First-principles data

TiRuCoGa in #216 by PBEsol+DMFT => maximum dynamically screened moment of a d shell in the paramagnetic state 0.058 μ_B, max. d-shell μ_inst 1.537 μ_B, ratio of the quasiparticle effective mass to the band mass 1.306
PdTeSe in #31 by PBEsol+DMFT => maximum dynamically screened moment of a d shell in the paramagnetic state 0.046 μ_B, max. d-shell μ_inst 0.831 μ_B, ratio of the quasiparticle effective mass to the band mass 1.054
CuNb2O6 in #2 by PBEsol+DMFT (remark: not the ground state) => maximum dynamically screened moment of a d shell in the paramagnetic state 0.843 μ_B, max. d-shell μ_inst 0.941 μ_B
BaPd2Sn in R-3m by PBEsol+DMFT => maximum dynamically screened moment of a d shell in the paramagnetic state 0.015 μ_B, max. d-shell μ_inst 0.576 μ_B, ratio of the quasiparticle effective mass to the band mass 1.007
Mo in #166 by PBEsol+DMFT => maximum dynamically screened moment of a d shell in the paramagnetic state 0.120 μ_B, max. d-shell μ_inst 1.780 μ_B, ratio of the quasiparticle effective mass to the band mass 1.133
ZrMoSe4 in #12 by PBEsol+DMFT => maximum dynamically screened moment of a d shell in the paramagnetic state 1.331 μ_B, max. d-shell μ_inst 2.174 μ_B, ratio of the quasiparticle effective mass to the band mass 2.162
Rh2ZnB2 in I4/mmm by PBEsol+DMFT => maximum dynamically screened moment of a d shell in the paramagnetic state 0.043 μ_B, max. d-shell μ_inst 1.194 μ_B, ratio of the quasiparticle effective mass to the band mass 1.077
WTi2C2Si in #194 by PBEsol+DMFT => maximum dynamically screened moment of a d shell in the paramagnetic state 0.042 μ_B, max. d-shell μ_inst 1.562 μ_B, ratio of the quasiparticle effective mass to the band mass 1.065